DFT results

Q: What does transition-state theory on optB88-vdW//r2SCAN+rVV10 (no better than guessing on published processes) give for the initial uptake of bis(ethylcyclopentadienyl)ruthenium after the inhibitor (dimethylamino)trimethylsilane (100 Pa; a layer with a one-molecule gap in each cell wherever it stays, which leaves SiOCH with none) on TiN(111), with a full layer of NH in the places of the next N versus methylated amorphous SiO2 (a model of SiOCH), with 2.8 Si-CH3 and 1.4 OH per nm² (at 10 Pa precursor) (remark: r2SCAN+rVV10 missed its lab check on sticking probabilities; first steps on ideal surfaces, not a film's selectivity; one patch of a glass that a learned potential made; the slab may have a lower form; this approach missed its lab check on selectivity; uptake on NH-covered TiN may be too low; uptake on SiOCH may be too high)?
A: The log10 of the uptake rate on NH-covered TiN over that on SiOCH (250 °C) is -6.6 and the log10 of the uptake rate on NH-covered TiN over that on SiOCH (350 °C) is -6.2.

Q: What does r²SCAN give for an In atom (neighbours O at 2.09, 2.14, 2.16, 2.17, 2.25 and 2.30 Å; nearest metal Zn at 2.91 Å; 4.92 Å from the defect) at an O vacancy (charge +1; the missing O was bonded to 2 In and 1 Ga; nearest metals In at 2.0 Å, In at 2.1 Å, Ga at 2.8 Å, Zn at 3.7 Å and Ga at 3.8 Å) in amorphous In-Ga-Zn-O (In:Ga:Zn = 2:1:1) (remark: a learned potential made the glass; this form is never the stable one in HSE06)?
A: The l = 0 component of the spin population in the atom's PAW augmentation sphere is 0.001 electrons, the α minus β p-electron population in the atom's PAW sphere is 0.001 electrons and the net spin of d character in the atom's projector augmented-wave sphere is 0.000 electrons.

Task: estimate the HISS result for nitrogen vacancy (V_N) in the vicinity of the Si₂N₂O/Si(001) interface (3.2 Å deep in the a-Si₂N₂O layer measured from interface 2, bonded to 3 Si) (remark: one site in one model; a metastable level in HSE06; the same calculation in HSE06 missed its lab check).
Answer: energy of the 0/-1 charge transition level above the valence-band maximum of silicon 1.11 eV

Task: estimate the r2SCAN+rVV10 result for an unsupported 8-cation-layer (001) slab cleaved from ferroelectric o-ZrO₂ (Pca21) (P along c, adsorption of 1 OH⁻ on the P+ surface and 1 H⁺ on the P− surface per 27 Å²) (remark: not checked against measurements; sensitive to the arrangement of H).
Answer: vacuum level offset ΔE_vac (positive polar face minus negative polar face) 0.11 eV

Q: What does HSE06 ΔSCF give for a Si atom (bonded to 1 H at 1.46 Å, 1 O at 1.66 Å and 2 Si at 2.37 to 2.38 Å; bonded to the added H; 2.6 Å into the Si from the interface) at a regular Si-Si bond with added H and NH2 (charge 0; 0.4 Å into the Si from the interface) in a stack of SiO₂ on (001) silicon (model 2) (remark: atoms' shifts narrowly missed their lab check; one small model of the interface; the frozen core made Si's shifts 12% too large in test molecules)?
A: The Si 2p binding energy shift with respect to the average in the interior of defect-free silicon is 0.95 eV.

Q: What does rev-vdW-DF2 give for the dissociation of adsorbed SiBr₄ into adsorbed SiBr₃ and Br on Mo(321) (remark: this method missed its lab check; it probably has a faster way to split; no saddle, as the path falls straight to the products; a reactant or product has no intact minimum)?
A: The E_max(proposed path) − E(gas-phase reactant) is -2.51 eV.

Q: What does r2SCAN on HSE06 geometries give for Fe on Si's site in 4H-SiC [P63mc] (4H polytype, charge 0, spin 2, on the hexagonal site of Si, about Cs symmetry, nucleus: Si with 4 C at 1.87 to 1.89 Å, 3.1 Å from the atom with the most spin, mean of 4 alike)?
A: The integrated spin magnetization in the atom's Voronoi volume is 0.023 electrons.

Q: What does PBEsol give for Lu₂Au₂In [P4/mbm, #127] (r2SCAN-relaxed structure)?
A: The ballistic-limit conductance per cross-sectional area, current crossing the (001) plane is 0.640 ×10¹⁵ S/m², the ballistic-limit conductance per cross-sectional area, current crossing the (100) plane is 0.329 ×10¹⁵ S/m², the ballistic-limit conductance per cross-sectional area, current crossing the (110) plane is 0.315 ×10¹⁵ S/m², the ballistic-limit conductance per cross-sectional area, current crossing the (101) plane is 0.619 ×10¹⁵ S/m² and the ballistic-limit conductance per cross-sectional area, current crossing the (111) plane is 0.599 ×10¹⁵ S/m².

Task: estimate the optB88-vdW//r2SCAN+rVV10 result for the reaction [C6H5N]H* + MoF6 → [C6H5N]MoF5* + HF at a full inhibitor layer of aniline (bound by aniline → C6H6N* + ½ H2; 4.5 per nm²), less one molecule per cell, on pristine (100) surface of TiN (simulation cell cross-section 1.78 nm²) (remark: not checked against measurements; the top may be a constrained point on the way into the layer).
Answer: apparent activation energy relative to the separated reactants -1.11 eV

Q: What does HSE06-D3(BJ)//r2SCAN+rVV10 give for the reaction H* + H* → H2(g) (recombinative desorption) with one atom from each of two neighbouring top atoms that aren't dimerised (GeH-H and GeH-H) on H-covered Si(001)-2×1, with its top two layers of Ge (periodic surface cell, 2.36 nm²) (remark: r2SCAN+rVV10 missed its lab check on barriers; a lower path may exist)?
A: The activation barrier is 2.14 eV and the reverse barrier from the adsorbed products is 2.22 eV.

Q: What does r²SCAN give for an In atom (bonded to 6 O; 3.55 Å from the defect) at an O vacancy (charge 0; the missing O was bonded to 3 In and 1 Ga; nearest metals In at 1.8 Å, In at 2.0 Å, In at 2.2 Å, Ga at 2.4 Å and Ga at 3.3 Å) in amorphous InGaZnO4 (remark: not checked against measurements; a learned potential made the glass; with the core hole its sign may differ)?
A: The initial-state ΔBE(In 1s) vs. the In mean in the defect-free film is 0.18 eV and the initial-state In 1s core-level binding energy shift relative to the same atom in the defect-free structure is 0.15 eV.

Q: What does optB88-vdW//rev-vdW-DF2 give for OH overlayer on Ni(111) (cell cross-section 0.85 nm^2) (remark: not checked against measurements; at best metastable in rev-vdW-DF2)?
A: The average formation energy per adsorbed species at 14.2 per square nanometre, relative to H₂O and H₂ in the gas phase is 0.06 eV and the average formation energy per adsorbed species at 15.3 per square nanometre, relative to H₂O and H₂ in the gas phase is 0.18 eV.

Task: estimate the scalar-relativistic ωB97M-V result for an isolated pair of neutral C and Sr atoms (lowest electronic state found, head-on collision, by centre-of-mass energy) (remark: not checked against measurements).
Answer: classical turning point at 1 eV 1.688 Å, classical turning point at 3 eV 1.520 Å, classical turning point at 10 eV 1.286 Å, classical turning point at 30 eV 1.063 Å, classical turning point at 100 eV 0.825 Å and classical turning point at 300 eV 0.602 Å

Q: What does scalar-relativistic LDA give for a free pair of neutral carbon and lanthanum atoms (lowest-energy state found, zero impact parameter, as a function of c.m. collision energy) (remark: not checked against measurements)?
A: The classical turning point at 1 eV is 1.392 Å, the classical turning point at 3 eV is 1.351 Å, the classical turning point at 10 eV is 1.252 Å, the classical turning point at 30 eV is 1.099 Å, the classical turning point at 100 eV is 0.875 Å and the classical turning point at 300 eV is 0.648 Å.

Q: What does LDA give for Sn-doped polar orthorhombic Hf₀.₅Zr₀.₅O₂ (Pca2₁) with Sn on 18.8% of cation sites (stress-free, Hf₁₃Zr₁₃Sn₆O₆₄ SQS supercell, one configuration) (remark: not checked against measurements)?
A: The unit-cell dimension a is 5.214 Å, the unit-cell edge b is 4.992 Å and the c is 5.024 Å.

Q: What does HSE06 on r2SCAN geometries give for a Zn atom (bonded to 5 O; 3.27 Å from the defect) at interstitial H (charge -1; as a hydroxyl; nearest metals Zn at 2.3 Å, Zn at 2.5 Å, In at 2.8 Å, In at 2.8 Å and Zn at 2.9 Å) in amorphous In-Ga-Zn-O (In:Ga:Zn = 3:1:2) (remark: such values missed their lab check; a learned potential made the glass; it may ionize in a larger cell; metals trap two of the electrons, and in HSE06 such forms are almost never as stable as charge +1)?
A: The zinc-67 quadrupolar coupling C_Q is -28.9 MHz.

Q: What does PBE0-D3(BJ)//ωB97X-D3(BJ) give for gaseous HfH(NMe2) (name: (dimethylamido)hydridohafnium) (remark: not checked against measurements)?
A: The vertical photodetachment energy of the anion is 0.32 eV.

Q: What does PBE0-D3(BJ)//ωB97X-D3(BJ) give for the gas-phase dissociation InMe(NH3) → In(NH3) + CH3 (remark: not checked against measurements)?
A: The BDE at 0 K is 2.18 eV.

Task: estimate the optB88-vdW//r2SCAN+rVV10 result for aniline adsorbed on bare (110) face of tantalum (simulation cell cross-section 1.23 nm²) (remark: not checked against measurements).
Answer: molecular E_ads, negative for exothermic adsorption -2.86 eV

Q: What does r2SCAN+rVV10 with PBEsol's Born charges and ε∞ give for rutile TiO₂ with 2 Ti replaced by Ga and 1 oxygen vacancy in a supercell of 8 formula units (pseudomorphic (101) film on MoO₂, lowest-energy arrangement identified, space group P1, parent rutile axes, single-domain constant-strain response at 0 K) (remark: this method missed its lab check; for one orientation of the dopants; undoped rutile TiO2 comes out much too soft)?
A: The static relative permittivity εr (lowest principal value) is 48.3, the intermediate principal component of the diagonalized static dielectric tensor is 62.6 and the largest principal static dielectric constant is 117.

Q: What does LDA on r2SCAN geometries give for slip by 1/2[1-10] on (111) in ZnS [F-43m] (in the shuffle set, with 10×10²⁰ free holes per cm³) (remark: not checked against measurements)?
A: The unstable stacking energy, atoms relaxed only perpendicular to the fault plane is 972 mJ/m².

Task: estimate the rev-vdW-DF2 result for the dissociation of adsorbed CFO into adsorbed CO and F on Ir(111).
Answer: C-F separation at the saddle point for the dissociating bond 1.49 Å, modulus of the imaginary harmonic frequency of the transition structure on a rigid slab 69 1/cm, Q_ads^TS (Bader, net) -0.39 e and ZPE correction to Ea,fwd -0.04 eV

Q: What does r2SCAN ΔSCF on r2SCAN+rVV10 geometries give for a C atom (bonded to O and 2 C; one of 2 alike) of intact adsorbed acetylacetone (enol) on amorphous Al2O3 with 7.2 F per nm² (coverage 0.90 per nm²) (remark: not checked against measurements; one small patch, and a learned potential made the glass; the surface is metastable, as it has a lower form; less sure, as electrons probably drifted into a level that the hole pulls down)?
A: The C 1s BE relative to C coordinated to O and 2 C in acetylacetone vapor (1.25, 1.43 and 1.50 Å from the adjacent heavy atoms) is 1.07 eV and the final-state (screening) part of the C 1s shift (relative to C bonded to O and 2 C in gaseous Hacac, 1.25, 1.43 and 1.50 Å from its heavy neighbours) is -0.99 eV.

Q: What does a collision-limit estimate on r2SCAN-D4//PBE0-D3(BJ) with Lindemann falloff give for the gas-phase reaction Ta(CH3O)5 → Ta(CH3O)4 + CH3O (remark: not checked against measurements)?
A: The upper-limit log10 k (k in s⁻¹) at 300 °C with 100 Pa of N₂ as bath gas is -17.7.